First-principles data

r2SCAN run on hexagonal V4SnC2As in P-6m2 finished: ρλ along the worst axis = 23.6 ×10⁻¹⁶ Ω m², transport spin polarization = -9 %
r²SCAN+U run on tetragonal neodymium chromate(V) in I41/amd finished: electric field gradient (EFG) V_zz at chromium nuclei = 6.19 ×10²¹ V/m², chromium electric field gradient (EFG) asymmetry parameter = 0.00, modulus of the chromium nuclear quadrupole coupling e²Qq/h = 22.5 MHz, highest pure quadrupole resonance frequency of chromium = 11.2 MHz, electric field gradient (EFG) V_zz at oxygen nuclei = -5.15 ×10²¹ V/m², oxygen electric field gradient (EFG) asymmetry parameter = 0.70
r²SCAN + spin-orbit coupling run on tetragonal indium sulphide in I41/amd finished: spin-orbit-induced spin splitting in the valence band = 0.00 meV, linear spin-splitting coefficient for holes = 0.00 eV Å, energy separation of the spin-split conduction bands = 0.00 meV, spin-splitting strength α in the conduction band = 0.00 eV Å
r²SCAN+rVV10 run on orthorhombic Cs2GeTe4 in Pnma finished: E_above_hull = 0.0 meV/atom, cohesive energy E_c = 2.96 eV atom⁻¹, density = 5.09 g/cm3, ΔH_f (incl. SOC) = -0.725 eV atom⁻¹ [measured: Cs2GeTe4 (orthorhombic): density 5.06 g/cm³ (single crystal, X-ray density from lattice parameters)]